Computed values

(0001) face of β-Si3N4 bearing 6.0 NH2 and 6.0 NH per 100 Å², reaction N-H* + AlH3(NEtMe2) → N-AlH2(NEtMe2)* + H2 (first ligand exchange), 1.50 nm² cell / HSE06-D3(BJ)//r2SCAN+rVV10 (remark: not checked against measurements; includes a rearrangement after desorption) / gaseous product desorption energy: -0.22 eV